crystal; space group; theory; enthalpy of formation [eV/atom]
CeNiPt4; P-6m2; DFT (r2SCAN); -0.71
Mn3KO6; P21/c; r2SCAN+U; -1.96
Sn2GeSi; I-42d; DFT (r2SCAN); 0.09
LiH6AsO6; P31c; DFT (PBEsol); -1.28
cubic double perovskite AgBa2IO6; -; DFT (r2SCAN); -1.65
Lu3BO6; Cmc21; DFT (PBE); -3.21
CsBrCl2; Pa-3; DFT (r2SCAN); -1.26
SrCaNp2O8; C2/m; DFT (r2SCAN); -3.22